TlY3 in #221, (111) in-plane biaxial strain of +0.75%
functional: r²SCAN
volume: 28.9 Å³/atom

ZrPt7 in Fm-3m
functional: MACE-MPA-0 (machine-learned potential)
volume: 16.3 Å³/atom